Calculated properties

Cu1 Pt1 Ta2 (space group Pmm2, No. 25)
functional: r²SCAN
mean atoms-in-molecules (AIM) charge on Ta: 0.80 e
mean atoms-in-molecules (AIM) charge on Pt: -1.26 e
mean atoms-in-molecules (AIM) charge on Cu: -0.34 e